DFT results

gray antimony (Sb), $\mathrm{Zr_{Sb}}$, 1/54 substitution / r²SCAN+D3(BJ) / substitutional energy 0.4 eV
ScZr$_2$PdCu$_2$Al$_3$ (Amm2, No. 38), $\mathrm{Au_{Pd}}$, 1/4 substitution / SOGGA (remark: doubtful: it includes the strain energy of another functional's geometry) / substitutional energy 0.4 eV
intermetallic Cu$_3$Sn (P6$_3$/mmc, No. 194), $\mathrm{Pb_{Cu}}$, 1/18 substitution / r²SCAN+SOC (remark: doubtful: it includes the strain energy of another functional's geometry) / substitutional energy 2.2 eV
Ca3SiO (Pm-3m), As substituting for Si, 1 in 7 / HSE06 (remark: doubtful: it includes the strain energy of another functional's geometry) / substitutional energy -1.0 eV
β-W-type Nb$_3$In, $\mathrm{Pd_{In}}$, 1/8 substitution / MS1 (remark: doubtful: it includes the strain energy of another functional's geometry) / substitutional energy -0.6 eV
HfZr$_3$Sb$_2$As$_2$ (P3m1, No. 156), $\mathrm{Ge_{As}}$ (next to 6 Zr), 1/8 substitution / LDA (remark: doubtful: it includes the strain energy of another functional's geometry) / substitutional energy 0.9 eV
InGaS2 (I4/mcm), Cd substituting for Ga, 1 in 8 / AM05 (remark: doubtful: it includes the strain energy of another functional's geometry) / substitutional energy 1.0 eV
lead tin mercury telluride (Pb$_3$Sn$_2$HgTe$_6$) (Pm, No. 6), $\mathrm{Al_{Pb}}$ (site 2 of 3), 1/6 substitution / r2SCAN / substitutional energy 0.5 eV
intermetallic Nb$_6$Zn$_7$ (R$\bar{3}$m, No. 166), $\mathrm{Zr_{Nb}}$ (15-fold site), 1/24 substitution / PBEsol / substitutional energy -0.3 eV
intermetallic HfFeCoGa (F$\bar{4}$3m, No. 216), $\mathrm{Sn_{Ga}}$, 1/8 substitution / r2SCAN / substitutional energy 0.9 eV
Cu2Sn (P4/nmm), Ga substituting for Sn, 1 in 8 / r²SCAN+SOC / substitutional energy 0.1 eV
cubic perovskite SrFeO$_3$, $\mathrm{Cu_{Fe}}$, 1/8 substitution / PBEsol (remark: doubtful) / substitutional energy 2.8 eV
ferroelectric LiNbO$_3$, $\mathrm{Ge_{Li}}$, 1/8 substitution / r²SCAN+rVV10 / substitutional energy 5.1 eV
MgZr2As2 (P4/mbm), W substituting for Zr, 1 in 12 / LDA (remark: doubtful: it includes the strain energy of another functional's geometry) / substitutional energy 3.1 eV
calcium lanthanum titanium oxide (CaLa$_3$Ti$_4$O$_{12}$) (Pm, No. 6), $\mathrm{F_{O}}$ (site 7 of 8), 1/24 substitution / PBEsol / substitutional energy 1.1 eV
lead oxide (Pb$_3$O$_4$) (Pbam, No. 55), $\mathrm{Se_{O}}$ (4-fold site), 1/16 substitution / r²SCAN+rVV10 / substitutional energy 2.4 eV
intermetallic Sc$_2$CrPt$_9$ (P4/mmm, No. 123), $\mathrm{Ta_{Sc}}$, 1/4 substitution / r2SCAN / substitutional energy 1.0 eV
intermetallic La$_2$Ag$_4$ZnAl$_3$ (C222, No. 21), $\mathrm{Si_{Al}}$ (4-fold site), 1/9 substitution / r²SCAN+D3(BJ)-ATM+SOC (remark: doubtful: it includes the strain energy of another functional's geometry) / substitutional energy -0.1 eV
europium iridium aluminum silicide (EuIrAl$_4$Si$_2$) (P4/mmm, No. 123), $\mathrm{La_{Eu}}$, 1/4 substitution / PBEsol / substitutional energy -0.3 eV
MoOCl$_3$ (C2, No. 5), $\mathrm{N_{O}}$, 1/6 substitution / vdW-DF-cx (remark: doubtful: it includes the strain energy of another functional's geometry) / substitutional energy 2.4 eV
intermetallic Sr$_2$InSn (P2$_1$/m, No. 11), $\mathrm{Hf_{Sr}}$ (next to 4 In and 3 Sn), 1/16 substitution / SOGGA (remark: doubtful: it includes the strain energy of another functional's geometry) / substitutional energy 1.9 eV
Mg$_2$Si$_2$PAs$_3$ (C2, No. 5), $\mathrm{Ge_{P}}$, 1/4 substitution / r2SCAN / substitutional energy 1.9 eV
Mg2Zn4Se3Te3 (Cm), I substituting for Te (next to 4 Zn), 1 in 9 / MACE-MPA-0 (machine-learned potential) / substitutional energy 0.2 eV
Cu3AsS4 (I-42m), Au substituting for As, 1 in 4 / optB88-vdW (remark: doubtful: it includes the strain energy of another functional's geometry) / substitutional energy 0.6 eV
calcium lanthanum selenide (CaLa$_4$Se$_5$) (I4/m, No. 87), $\mathrm{Te_{Se}}$ (next to 1 Ca and 5 La), 1/15 substitution / r2SCAN / substitutional energy 1.0 eV
vanadium germanide (V$_7$Ge) (Pm$\bar{3}$, No. 200), $\mathrm{As_{Ge}}$, 1/4 substitution / r2SCAN / substitutional energy -0.5 eV
palladium mercury rhodium oxide (PdHgRh$_2$O$_6$) (Cmmm, No. 65), $\mathrm{F_{O}}$ (2-fold site), 1/18 substitution / SevenNet-l3i5 (machine-learned potential) / substitutional energy -1.1 eV
zirconium titanium telluride (ZrTiTe$_4$) (P2/m, No. 10), $\mathrm{In_{Ti}}$, 1/4 substitution / PET-OMAD-S (machine-learned potential) (remark: doubtful: it includes the strain energy of another functional's geometry) / substitutional energy 2.1 eV
monazite-type LaVO$_4$, $\mathrm{Ti_{V}}$, 1/4 substitution / r²SCAN+D3(BJ)-ATM / substitutional energy 1.4 eV
magnesium manganese chloride (Mg$_2$MnCl$_6$), $\mathrm{O_{Cl}}$ (next to 1 Mg and 2 Mn) in a sheet, 1/18 substitution / PBEsol / substitutional energy -0.2 eV
6H-Ba$_4$Ta$_2$O$_9$ (P6$_3$/m, No. 176), $\mathrm{Na_{Ba}}$ (site 2 of 3), 1/8 substitution / MS0 (remark: doubtful: it includes the strain energy of another functional's geometry) / substitutional energy 3.9 eV
tantalum silicide (TaSi$_2$) (P3$_2$12, No. 153), $\mathrm{Mg_{Ta}}$, 1/9 substitution / PBEsol / substitutional energy 2.7 eV